Calculations on substitutional Cd solute on the Ir site at a coherent (111) twin boundary in Ir (Fm-3m, cubic) with r2SCAN meta-GGA yield a Q_Bader(Cd), site nearest the fault plane of 0.61 e, a nearest-neighbor distance of Cd on the site nearest the fault plane of 2.766 Å, a cadmium Bader net charge away from the fault (bulk-like site) of 0.62 e, a shortest interatomic distance to Cd at a site far from the fault of 2.761 Å and a ΔV_rel at a site remote from the fault plane of 3.9 Å3. With r2SCAN meta-GGA, we obtain for Cd_i in CDO (SiCOH), CH3/Si = 2/3 (charge state +2, averaged over the lowest-energy site in each cell) (remark: the glass is a bond-switching model) a q_Bader(Cd) of 1.41 e and a total magnetic moment of 0 Bohr magnetons.